r2SCAN predicts that SrCdSbH (P3m1, No. 156) has a hydrostatic charge constant (d_h) of 11.1 pC/N, a lowest principal piezoelectric d coefficient (E ∥ polar axis) of -1.9 pC/N, an orientation-optimized shear piezoelectric coefficient of 16.6 pC/N and a maximum thickness-shear electromechanical coupling coefficient k² of 3.7 %.
r2SCAN gives LaPdBi (P6_3mc, No. 186) a D_calc of 9.51 g/cm³, an energy relative to the most stable decomposition products of 55 meV/atom, an E_coh of 4.49 eV/atom and an electronic density of states at the Fermi level N(E_F) of 0.07 per eV per atom.
r2SCAN predicts that MgAg5Zn4 (C2/m, No. 12) has a V/N of 16.3 Å3/atom.
derived from perturbation theory for the dielectric response (r2SCAN) predicts that LiC2H (P21/m) has an in-plane optical anisotropy Δn of 0.089.
perturbation theory (r2SCAN) predicts that CsICl2 (R-3m, No. 166) (temperature: 300, bands: hse06, carriers: holes, doping: 19) has a high-frequency dielectric constant used as input to AMSET of 3.4.
PBEsol predicts that Ca2Pd3Si (R-3m) has an intrinsic resistivity at 300 K of 12.4 μΩ·cm.
r2SCAN+rVV10 gives BaHfS3 (I4/mcm, No. 140) a static k value of 50.2.
DD-r2SCANH with spin-orbit coupling gives MgIn2F4 (I4/mmm, No. 139) a DD-r²SCANH direct–fundamental gap difference E_g,dir − E_g of 0.06 eV.